Simulation summary

erbium cobalt boride ErCo₁₂B₆ (R3̄m) by DFT-PBE => ΔHf -0.35 eV/atom
AlB5N5P (P3m1) by PET-MAD-S 1.6 (machine-learned potential) (remark: doubtful: it includes the strain energy of another functional's geometry) => ΔHf -0.58 eV/atom
Ga₂AlInAsP₃ (Cm) by DFT-PBEsol => ΔHf -0.36 eV/atom
nickel palladium silicide NiPdSi₂ (P2₁) by PET-OMat-S (machine-learned potential) => ΔHf -0.34 eV/atom